Simulation summary

ordered W<sub>1.5</sub>Mo<sub>1.5</sub>Ni (#99), shear strain of +3% between the [001] and [110] directions / MACE-MPA-0 (machine-learned potential) / strain energy E<sub>s</sub>: 3.854 meV/atom / stress in shear: 2.833 GPa
Ta<sub>2</sub>Se<sub>3</sub> (#11), +1.5% (100) biaxial strain, out-of-plane dimension fixed / PET-OMAD-S (machine-learned potential) / strain energy E<sub>s</sub>: 5.430 meV/atom / mean in-plane stress (negative in compression): 2.849 GPa
La<sub>2</sub>FeRhGe<sub>4</sub> (#38), +0.75% (010) biaxial strain / GGA-PBEsol / strain energy E<sub>s</sub>: 1.087 meV/atom / mean in-plane stress (negative in compression): 1.327 GPa
theta-Al2O3 (C2/m), +2.25% shear strain between [100] and [010] / PET-OMAD-S (machine-learned potential) / strain energy E<sub>s</sub>: 1.788 meV/atom / stress in shear: 2.725 GPa
Sc<sub>5</sub>Ag<sub>4</sub>Zn (#123), -4.5% [110] uniaxial strain, lateral dimensions fixed / PET-OMAD-S (machine-learned potential) / strain energy E<sub>s</sub>: 18.64 meV/atom / applied uniaxial stress (σ > 0 for tension): -7.298 GPa
Na2SiMoN4 (I-4), +1.5% biaxial strain in the (001) plane / PET-OMAD-S+D3(BJ) (machine-learned potential) / strain energy E<sub>s</sub>: 2.281 meV/atom / mean in-plane stress (negative in compression): 1.822 GPa
MgHg5S2Te4 (P3m1), +2.4% biaxial strain in the (0001) plane / r²SCAN / strain energy E<sub>s</sub>: 8.298 meV/atom / mean in-plane stress (negative in compression): 1.710 GPa
CrO (#131), -2.4% (001) biaxial strain, out-of-plane dimension fixed / MACE-MPA-0 (machine-learned potential) (remark: doubtful: it relaxed to a cell whose proportions differ from the given one's by over 8%) / strain energy E<sub>s</sub>: 12.05 meV/atom / mean in-plane stress (negative in compression): -6.609 GPa
ilmenite-type ZnSnO<sub>3</sub>, shear strain of +2.25% between the [11-20] and [0001] directions / rigid-ion Morse (force field) / strain energy E<sub>s</sub>: 0.716 meV/atom / stress in shear: 0.910 GPa
Y<sub>3</sub>Ru<sub>2</sub>In (#123), uniaxial [100] strain of -1% / PET-MAD-S 1.6 (machine-learned potential) / strain energy E<sub>s</sub>: 1.010 meV/atom / applied uniaxial stress (σ > 0 for tension): -1.541 GPa
Ge7C (Pmm2), +3% biaxial strain in the (010) plane, other dimensions held / PET-OMat-S (machine-learned potential) / strain energy E<sub>s</sub>: 18.24 meV/atom / mean in-plane stress (negative in compression): 4.387 GPa
UO3 (P212121), +3.6% shear strain between [100] and [010] / GGA-PBEsol / strain energy E<sub>s</sub>: 5.856 meV/atom / stress in shear: 3.901 GPa
Co<sub>3</sub>Ni<sub>7</sub> (#38), uniaxial [100] strain of +1% / PET-OMat-S (machine-learned potential) / strain energy E<sub>s</sub>: 0.536 meV/atom / applied uniaxial stress (σ > 0 for tension): 1.604 GPa
Mg<sub>2</sub>LaTaO<sub>6</sub> (#148), uniaxial [11-20] strain of +3% / N12 / strain energy E<sub>s</sub>: 7.411 meV/atom / applied uniaxial stress (σ > 0 for tension): 6.601 GPa
SiC<sub>2</sub>N<sub>4</sub> (#224), +1% (001) biaxial strain / GGA-PBEsol / strain energy E<sub>s</sub>: -0.042 meV/atom / mean in-plane stress (negative in compression): -0.069 GPa
AlAsSSe<sub>3</sub> (#1), +1.6% [010] uniaxial strain, lateral dimensions fixed / PET-MAD-S 1.6 (machine-learned potential) / strain energy E<sub>s</sub>: 0.733 meV/atom / applied uniaxial stress (σ > 0 for tension): 0.529 GPa
ordered Ti<sub>0.5</sub>Zr<sub>0.5</sub>O<sub>2</sub> (#12), uniaxial [001] strain of -1.5% / PET-OMat-S (machine-learned potential) / strain energy E<sub>s</sub>: 1.465 meV/atom / applied uniaxial stress (σ > 0 for tension): -2.330 GPa
Hf8NiCo3 (P4/mmm), +1.5% biaxial strain in the (001) plane / PET-OMat-S (machine-learned potential) / strain energy E<sub>s</sub>: 4.269 meV/atom / mean in-plane stress (negative in compression): 2.629 GPa
K<sub>2</sub>N<sub>2</sub>Cl (#12), uniaxial [100] strain of +1.5% / PET-OMAD-S (machine-learned potential) / strain energy E<sub>s</sub>: 0.300 meV/atom / applied uniaxial stress (σ > 0 for tension): 0.276 GPa
ordered Ga<sub>0.75</sub>Al<sub>0.25</sub>P<sub>0.25</sub>As<sub>0.75</sub> (#25), uniaxial [100] strain of -3% / GGA-PBEsol / strain energy E<sub>s</sub>: 7.820 meV/atom / applied uniaxial stress (σ > 0 for tension): -3.768 GPa
Pd7In (I4/mmm), -3% uniaxial strain along [001] / MACE-MPA-0 (machine-learned potential) / strain energy E<sub>s</sub>: 2.321 meV/atom / applied uniaxial stress (σ > 0 for tension): -1.415 GPa
ordered HfS<sub>0.5</sub>Se<sub>1.5</sub> (#156), -2% (0001) biaxial strain / r²SCAN+D3(BJ) / strain energy E<sub>s</sub>: 10.29 meV/atom / mean in-plane stress (negative in compression): -3.408 GPa
kesterite Cu<sub>2</sub>ZnSnS<sub>4</sub>, +0.8% (110) biaxial strain / PET-OMat-S (machine-learned potential) / strain energy E<sub>s</sub>: 1.022 meV/atom / mean in-plane stress (negative in compression): 0.988 GPa
CrCu2ZnN (P4/mmm), -1.5% biaxial strain in the (001) plane / MACE-MPA-0 (machine-learned potential) / strain energy E<sub>s</sub>: 3.250 meV/atom / mean in-plane stress (negative in compression): -3.070 GPa